{"compound": "monoclinic Lu3HfPd4", "space_group": "Cm, no. 8", "system": "+0.8% [001] uniaxial strain", "method": "PET-OMat-S (machine-learned potential)", "atomic volume [Å³/atom]": 20.5}
{"compound": "ZrTe2", "space_group": "R-3m", "system": "-1% biaxial strain in the (0001) plane", "method": "LDA", "atomic volume [Å³/atom]": 29.5}